Simulation summary

## bare Ru(0001), reaction Si(OH)(OtBu)3 → C12H27O4Si* + H* (by O-H scission; Si(OH)(OtBu)3 = tris(tert-butoxy)(hydroxy)silane) at a full inhibitor layer of aniline (bound by aniline → C6H6N* + ½ H2; 1.9 per nm²), 1.57 nm² cell, gas at 10 Pa
transition-state theory on rev-vdW-DF2//r2SCAN+rVV10 results
remark: not checked against measurements; with estimated vibrations
Arrhenius Ea of the reaction from the adsorbed state at 250 °C: 0.64 eV
log10 of the rate constant from the adsorbed state in s⁻¹ at 250 °C: 7.3
common logarithm of the rate coefficient for the reverse process (per second) at 250 °C: 7.6
log10 of the reactive sticking coefficient at 250 °C: -0.4

## clean W(110) surface, reaction Mo(C6H6)2 → C12H11Mo* + H* (by C-H scission) at a full inhibitor layer of butanethiol (bound by BuSH → C4H9S* + ½ H2; 6.1 per nm²), at a gas pressure of 10 Pa, in a 1.48 nm² simulation cell
transition-state theory on optB88-vdW//r2SCAN+rVV10 results
remark: not checked against measurements; from a constrained structure, not a true saddle; the inhibitors move aside, over an unknown barrier; with estimated vibrations
Arrhenius Ea of the reaction from the adsorbed state at 250 °C: 6.65 eV
log10 of the rate constant from the adsorbed state in s⁻¹ at 250 °C: -52.1

## amorphous TiO2 with 4.1 OH per nm², carrying the product of O-H* + Mo(MeCp)(CO)2(NO) → O-Mo(CO)2(NO)* + MeCpH, reaction Mo(CO)2(NO)* + H2 → MoH(CO)2(NO)* + H* (with that H on an atom that held the fragment), at a gas pressure of 10 Pa, in a 1.46 nm² simulation cell
transition-state theory on HSE06-D3(BJ)//r2SCAN+rVV10 results
remark: not checked against measurements; one patch of a glass that a learned potential made; with estimated vibrations
Arrhenius Ea of the reaction from the adsorbed state at 250 °C: 0.95 eV
log10 of the rate constant from the adsorbed state in s⁻¹ at 250 °C: 5.0
common logarithm of the rate coefficient for the reverse process (per second) at 250 °C: 4.5
log10 of the site-normalised forward rate (s⁻¹) at 250 °C, reverse step neglected: -3.6

## bare amorphous HfO2, reaction Hf(NMe2)4 → Hf(NMe2)3* + NMe2* (Hf(NMe2)4 = tetrakis(dimethylamido)hafnium) at a full inhibitor layer of aniline (bound by aniline → C6H6N* + H*; 1.7 per nm²), less one molecule per cell,, 1.19 nm² cell, gas at 10 Pa
transition-state theory on HSE06-D3(BJ)//r2SCAN+rVV10 results
remark: not checked against measurements; from a constrained structure, not a true saddle; one patch of a glass that a learned potential made; the constraint may raise the top; the reference layer relaxed to a lower form; with estimated vibrations
Arrhenius Ea of the reaction from the adsorbed state at 250 °C: 1.06 eV
log10 of the rate constant from the adsorbed state in s⁻¹ at 250 °C: 2.9
log10 of the reactive sticking coefficient at 250 °C: 0.0